We ran r2SCAN meta-GGA on ordered Zr₀.₅Ti₀.₅CoCuIn [P4̄m2, no. 115] and found that its density is 8.512 g/cm³, its mean distance to the nearest neighbour is 2.661 Å, its lattice constant a is 4.378 Å, its lattice constant c is 6.247 Å and its mean distance from the Co site to its 14 nearest neighbours is 2.868 Å.
We ran r2SCAN meta-GGA on Cs₂NaRhF₆ [Fm3̄m, no. 225] (+3% biaxial strain parallel to (001)) and found that its density is 4.875 g/cm³, its mean distance to the nearest neighbour is 2.251 Å, its shortest distance from F to its first shell of neighbours is 1.998 Å, its longest distance from F to its first shell of neighbours is 2.009 Å and its strain normal to the (001) plane is -2.301 %.
When InSi₅ [P4/mmm, no. 123] is calculated with r2SCAN meta-GGA, the density is 4.190 g/cm³, the mean distance to the nearest neighbour is 2.617 Å, the lattice constant a is 3.301 Å, the lattice constant c is 9.282 Å and the mean distance from the Si site to its 12 nearest neighbours is 2.855 Å.
In experiments on KAgSe (PbFCl type, P4/nmm), the density is 4.84 g/cm³ (X-ray density, X-ray diffraction). When KAgSe [Cmcm, no. 63] is calculated with r2SCAN meta-GGA, the density is 4.266 g/cm³, the mean distance to the nearest neighbour is 2.780 Å, the lattice constant a is 6.561 Å, the lattice constant b is 8.341 Å, the lattice constant c is 6.428 Å and the mean distance from the Ag site to its 2 nearest neighbours is 2.486 Å.
When TaTi₂CN₂ [Cm, no. 8] is calculated with r2SCAN meta-GGA, the density is 8.419 g/cm³, the mean distance to the nearest neighbour is 2.160 Å, the lattice constant a is 7.542 Å, the lattice constant b is 2.953 Å, the lattice constant c is 5.790 Å and the β of the conventional cell is 104.4 °.
As measured, MnTiF6 (VF3 type, R-3c) has a density of 3.09 g/cm³ (powder, X-ray density). When manganese fluorotitanate [R3̄, no. 148] is calculated with r2SCAN meta-GGA, the density is 3.262 g/cm³, the mean distance to the nearest neighbour is 1.902 Å, the lattice constant a is 5.260 Å, the lattice constant c is 13.82 Å and the mean distance from the Ti site to its 6 nearest neighbours is 1.876 Å.
We ran r2SCAN meta-GGA on Co2Si3Ge [Pn-3m] and found that its density is 5.867 g/cm³, its mean distance to the nearest neighbour is 2.329 Å, its lattice constant a is 5.378 Å, its mean distance from Si to its 4 nearest neighbours is 2.329 Å and its mean distance from Ge to its 4 nearest neighbours is 2.329 Å.
Measurements on unstrained ZnSe (F-43m) find a density of 5.266 g/cm³. We ran r2SCAN meta-GGA on zinc monoselenide (uniaxially strained by +0.75% along [110]) and found that its density is 5.256 g/cm³, its mean distance to the nearest neighbour is 2.454 Å, its shortest distance from Se to its first shell of neighbours is 2.454 Å, its longest distance from Se to its first shell of neighbours is 2.458 Å and its mean transverse strain is -0.219 %.
We ran r2SCAN meta-GGA on Ti₂Pb [Cmcm, no. 63] and found that its density is 8.840 g/cm³, its mean distance to the nearest neighbour is 2.798 Å and its mean distance from Pb to its 11 nearest neighbours is 2.975 Å.
When Sr₂ZrO₃F₂ [P4/nmm, no. 129] is calculated with r2SCAN meta-GGA, the density is 4.689 g/cm³, the mean distance to the nearest neighbour is 2.225 Å, the lattice constant a is 3.912 Å, the lattice constant c is 16.31 Å and the mean distance from the Zr site to its 5 nearest neighbours is 2.034 Å.
We ran r2SCAN meta-GGA on ordered LaZnGe₀.₅Sn₀.₅ [P6̄m2, no. 187] and found that its density is 6.689 g/cm³, its mean distance to the nearest neighbour is 2.800 Å, its lattice constant a is 4.389 Å, its lattice constant c is 8.928 Å and its mean distance from the La site to its 12 nearest neighbours is 3.377 Å.
We ran GGA-PBEsol on AuGaSe₂ [C2, no. 5] and found that its density is 7.638 g/cm³, its mean distance to the nearest neighbour is 2.424 Å, its lattice constant a is 4.954 Å, its lattice constant b is 6.010 Å, its lattice constant c is 6.209 Å and its β of the conventional cell is 92.86 °.
As measured, SnO2 (cassiterite, P42/mnm) has a density of 6.95 g/cm³ (single crystal). When SnO2 [P-3m1] is calculated with r2SCAN+D3(BJ), the density is 6.267 g/cm³, the mean distance to the nearest neighbour is 2.089 Å, the lattice constant a is 3.187 Å and the mean distance from the Sn site to its 6 nearest neighbours is 2.089 Å.
We ran r2SCAN meta-GGA on Li₃Te₂ [P3̄m1, no. 164] and found that its density is 3.867 g/cm³, its mean distance to the nearest neighbour is 2.802 Å, its lattice constant a is 4.671 Å, its lattice constant c is 6.273 Å and its mean distance from the Li site to its first shell of neighbours is 3.024 Å.
We ran r2SCAN meta-GGA on ordered Sn₀.₂Si₀.₈ [Imma, no. 74] and found that its density is 3.394 g/cm³, its mean distance to the nearest neighbour is 2.412 Å, its lattice constant a is 3.956 Å, its lattice constant b is 4.010 Å, its lattice constant c is 28.50 Å and its mean distance from the Sn site to its 4 nearest neighbours is 2.648 Å.
When CsRbKIrBr₆ [F4̄3m, no. 216] is calculated with HSE06 hybrid DFT, the density is 4.342 g/cm³, the mean distance to the nearest neighbour is 2.853 Å, the lattice constant a is 11.24 Å, the mean distance from Cs to its 12 nearest neighbours is 3.988 Å and the mean distance from Rb to its 12 nearest neighbours is 3.988 Å.
We ran r2SCAN meta-GGA on Cs₂NaIrCl₆ [Fm3̄m, no. 225] (uniaxially strained by +1.6% along [110]) and found that its density is 4.168 g/cm³, its mean distance to the nearest neighbour is 2.663 Å, its shortest distance from Cs to its first shell of neighbours is 3.636 Å, its longest distance from Cs to its first shell of neighbours is 3.710 Å and its mean transverse strain is -0.407 %.
We ran r2SCAN meta-GGA on LiCdBiF₆ [P3, no. 143] and found that its density is 6.872 g/cm³, its mean distance to the nearest neighbour is 2.169 Å, its lattice constant a is 5.745 Å, its lattice constant c is 3.739 Å and its mean distance from the Cd site to its 9 nearest neighbours is 2.397 Å.
When CsKRb2Li4Te4 [I4mm] is calculated with r2SCAN meta-GGA, the density is 3.712 g/cm³, the mean distance to the nearest neighbour is 3.139 Å, the lattice constant a is 7.010 Å, the lattice constant c is 16.04 Å, the mean distance from Cs to its 14 nearest neighbours is 3.962 Å and the mean distance from K to its 14 nearest neighbours is 3.901 Å.
When SrAuZn2Ge [I4mm] is calculated with r2SCAN meta-GGA, the density is 7.914 g/cm³, the mean distance to the nearest neighbour is 2.725 Å, the lattice constant a is 4.304 Å, the lattice constant c is 11.06 Å and the mean distance from the Sr site to its 16 nearest neighbours is 3.408 Å.
We ran r2SCAN meta-GGA on NiPt₃As₈ [R3̄, no. 148] and found that its density is 9.790 g/cm³, its mean distance to the nearest neighbour is 2.432 Å, its lattice constant a is 8.420 Å, its lattice constant c is 10.30 Å, its mean distance from Pt to its 6 nearest neighbours is 2.504 Å and its mean distance from Ni to its 6 nearest neighbours is 2.421 Å.
We ran GGA-PBEsol on Sc₂Mn₂Al [Immm, no. 71] and found that its density is 4.696 g/cm³, its mean distance to the nearest neighbour is 2.438 Å, its lattice constant a is 4.140 Å, its lattice constant b is 4.905 Å, its lattice constant c is 7.898 Å and its mean distance from the Mn site to its 10 nearest neighbours is 2.665 Å.
We ran r2SCAN meta-GGA on Ca₂Ge₃ [C2/m, no. 12] and found that its density is 4.041 g/cm³, its mean distance to the nearest neighbour is 2.694 Å, its lattice constant a is 6.043 Å, its lattice constant b is 5.937 Å, its lattice constant c is 6.878 Å and its β of the conventional cell is 97.05 °.
We ran GGA-PBEsol on SbAu₃ [Pmmn, no. 59] and found that its density is 15.27 g/cm³, its mean distance to the nearest neighbour is 2.853 Å, its lattice constant a is 4.496 Å, its lattice constant b is 5.782 Å, its lattice constant c is 5.960 Å and its mean distance from the Sb site to its 12 nearest neighbours is 3.098 Å.
When HfSn₂Se₆ [C2/m, no. 12] is calculated with r2SCAN+rVV10, the density is 6.256 g/cm³, the mean distance to the nearest neighbour is 2.691 Å, the lattice constant a is 14.07 Å, the lattice constant b is 3.796 Å, the lattice constant c is 9.195 Å and the β of the conventional cell is 105.8 °.
We ran GGA-PBEsol on Nb₂FeZn₃ [R3̄m, no. 166] and found that its density is 8.632 g/cm³, its mean distance to the nearest neighbour is 2.600 Å, its lattice constant a is 4.916 Å, its lattice constant c is 12.07 Å and its mean distance from the Nb site to its 16 nearest neighbours is 2.917 Å.
We ran GGA-PBEsol on Si₂CGe [Pmm2, no. 25] (uniaxially strained by -0.75% along [010]) and found that its density is 3.815 g/cm³ and its mean distance to the nearest neighbour is 2.069 Å.
When CuP [Cmcm] is calculated with GGA-PBEsol, the density is 5.379 g/cm³, the mean distance to the nearest neighbour is 2.272 Å, the lattice constant a is 3.731 Å, the lattice constant b is 7.245 Å, the lattice constant c is 4.318 Å and the mean distance from the Cu site to its 5 nearest neighbours is 2.351 Å.
When ZrPd₂Cd [Fm3̄m, no. 225] is calculated with r2SCAN meta-GGA, the density is 9.798 g/cm³, the mean distance to the nearest neighbour is 2.841 Å, the lattice constant a is 6.560 Å and the mean distance from the Cd site to its 8 nearest neighbours is 2.841 Å.
We ran r2SCAN meta-GGA on MgLaAg2Ga2 [P-3m1] and found that its density is 6.798 g/cm³, its mean distance to the nearest neighbour is 2.768 Å, its lattice constant a is 4.481 Å, its lattice constant c is 7.282 Å and its mean distance from the Ga site to its 10 nearest neighbours is 2.977 Å.
When Ba2FeO3 [Immm] is calculated with GGA-PBEsol, the density is 6.382 g/cm³, the mean distance to the nearest neighbour is 2.152 Å, the lattice constant a is 3.911 Å, the lattice constant c is 12.84 Å and the mean distance from the Ba site to its 7 nearest neighbours is 2.737 Å.
We ran r2SCAN meta-GGA on ordered Sn₀.₅Ge₂.₅Nb₂ [R3m, no. 160] and found that its density is 7.321 g/cm³, its mean distance to the nearest neighbour is 2.690 Å, its lattice constant a is 4.333 Å, its lattice constant c is 35.72 Å and its mean distance from the Nb site to its 4 nearest neighbours is 2.691 Å.